A V_Fe^0 center in tetragonal BaMnFeAs2 in I-4m2, no. 119 (25-atom cell) was studied in PBEsol (remark: doubtful), where its electronic DOS in a window of about ±0.4 eV centered on the Fermi energy equals 0.638 states/eV per atom, its spin polarization near E_F equals 15.87 %, its total spin moment per cell equals 6.878 Bohr magnetons and its largest on-site spin moment equals 2.828 Bohr magnetons. Within r2SCAN, an Ag_Rh center in hexagonal YRh2Zn3 in P6/mmm, no. 191 (1 in 12) is found to have an electronic DOS in a window of about ±0.4 eV centered on the Fermi energy of 0.534 states/eV per atom.